{"formula": "Si2 Ta1", "sg": "P6222, hexagonal", "case": "Au substitutional on Si", "xc": "optB86b-vdW on r²SCAN geometries", "remark": "not checked against measurements", "solution energy of Au relative to bulk Au and bulk Si [eV]": 1.35}
{"formula": "Al2 Cu1", "sg": "I4/mcm, tetragonal", "case": "Na substitutional on Al, chemical potentials bounded by the elemental phases or spontaneous vacancy formation, competing compounds not considered", "xc": "optB86b-vdW on r²SCAN geometries", "remark": "not checked against measurements", "Na impurity formation energy in the Cu-rich limit, referenced to bulk Na [eV]": 0.78, "Na impurity formation energy in the Al-rich limit, referenced to bulk Na [eV]": 1.02}
{"formula": "additional silver atom in the amorphous SiO2 matrix", "case": "charge state 0, averaged over the lowest-energy site in each cell", "xc": "r²SCAN+rVV10 on r²SCAN geometries", "remark": "not checked against measurements; a learned potential made the glass", "dissolution energy relative to bulk Ag [eV]": 2.64, "solution energy relative to an isolated Ag atom [eV]": -0.53}
{"formula": "additional copper atom in the amorphous GeSe2 matrix", "case": "charge +1, Fermi level at the gap centre, ⟨lowest-energy site⟩ averaged over the simulation cells", "xc": "DD-PBE0 on r²SCAN geometries", "remark": "not checked against measurements; a learned potential made the glass; the guest binds to a flaw of the glass in some cells; the glass settled further in some cells", "solution energy relative to an isolated Cu atom [eV]": -3.24}
{"formula": "an extra Tl atom in amorphous SiO2", "case": "charge 0, mean over cells' lowest sites", "xc": "r²SCAN+rVV10 on r²SCAN geometries", "remark": "not checked against measurements; a learned potential made the glass", "dissolution energy relative to bulk Tl [eV]": 1.66, "solution energy relative to an isolated Tl atom [eV]": -0.69}
{"formula": "normal-density amorphous SiO2 generated by bond switching", "case": "one Ar atom, at the minimum-energy site of one simulation cell, centre 3.25 Å from the closest atom of the guest-free glass, closest contact Ar···O = 3.27 Å", "xc": "r²SCAN on r²SCAN+rVV10 geometries", "remark": "not checked against measurements; the glass is a bond-switching model", "incorporation energy relative to the isolated gas species (negative if bound) [eV]": -0.08}
{"formula": "B2 Zr1", "sg": "P6/mmm, hexagonal", "case": "Ru substitutional on Zr", "xc": "RPBE on r²SCAN geometries", "remark": "not checked against measurements; may not be converged with the cell's size", "solution energy of Ru relative to bulk Ru and bulk Zr [eV]": 4.28}
{"formula": "single Ge atom inserted into an amorphous SiCN:H network with 39 at.% H", "case": "charge +2, Fermi level at the gap centre, ⟨lowest-energy site⟩ averaged over the simulation cells", "xc": "DD-PBE0 on r²SCAN geometries", "remark": "not checked against measurements; the glass is a bond-switching model", "solution energy relative to an isolated Ge atom [eV]": -0.22}
{"formula": "additional silicon atom in the amorphous Ti37Al27C36 matrix", "case": "largest-void insertion with ionic relaxation, mean of the per-site values", "xc": "RPBE on r²SCAN geometries", "remark": "not checked against measurements; a learned potential made the glass", "dissolution energy relative to bulk Si [eV]": 0.17}
{"formula": "C1 N1 Ti2", "sg": "I41/amd, tetragonal", "case": "Al substitutional on C, chemically ordered alloy", "xc": "r2SCAN meta-GGA", "remark": "not checked against measurements", "solution energy of Al relative to bulk Al and diamond [eV]": 6.74}
{"formula": "amorphous SiO2 with one OH group to six Si (modelled as Si36O75H6)", "case": "one Kr atom, at one cell's lowest site, centred 3.26 Å from the nearest atom of the undisturbed glass, closest contact Kr to O 3.29 Å", "xc": "PBE0-D3(BJ) on r²SCAN+rVV10 geometries", "remark": "not checked against measurements; the glass is a bond-switching model", "incorporation energy relative to the isolated gas species (negative if bound) [eV]": -0.29}
{"formula": "amorphous hydrogenated silicon with 10 at.% hydrogen content (simulated as H12Si108)", "case": "one H2 molecule, at the minimum-energy site of one simulation cell, centre 2.89 Å from the closest atom of the guest-free glass, closest contact H···Si = 2.66 Å", "xc": "rev-vdW-DF2 on r²SCAN+rVV10 geometries", "remark": "not checked against measurements; a learned potential made the glass", "incorporation energy relative to the isolated gas species (negative if bound) [eV]": -0.01}
{"formula": "Si2 Ti1", "sg": "Fddd, orthorhombic", "case": "Cl at a vacancy trap on the Ti sublattice, Cl coordinated by 4 Ti and 6 Si, one Si displaced from its site onto the Ti sublattice, vacancy formation energy included, Cl referenced to Cl2 gas and removed Ti to elemental Ti", "xc": "r2SCAN meta-GGA", "remark": "not checked against measurements", "solution energy E_sol excluding zero-point energy [eV]": 4.94, "solution energy E_sol including zero-point energy [eV]": 4.96}
{"formula": "Al1 Ni3", "sg": "Pm-3m, cubic", "case": "O at a vacancy trap on the Al sublattice, O coordinated by 4 Ni and 1 Al, vacancy formation energy included, O referenced to O2 gas and removed Al to elemental Al", "xc": "r²SCAN+rVV10 on rescaled r²SCAN geometries", "remark": "not checked against measurements; run without spin, though r2SCAN would give the crystal moments", "solution energy E_sol excluding zero-point energy [eV]": 2.32, "heat of solution with the ZPE correction calculated in r2SCAN [eV]": 2.35}
{"formula": "Al1 Ru1", "sg": "Pm-3m, cubic", "case": "Sn substitutional on Ru", "xc": "PBEsol on r²SCAN geometries", "remark": "not checked against measurements; may not be converged with the cell's size", "solution energy of Sn relative to bulk Sn and bulk Ru [eV]": 1.15}
{"formula": "an extra B atom in amorphous Ti42C17N41", "case": "relaxed from the largest voids, mean over sites", "xc": "PBEsol on r²SCAN geometries", "remark": "not checked against measurements; a learned potential made the glass", "dissolution energy relative to bulk B [eV]": -0.39}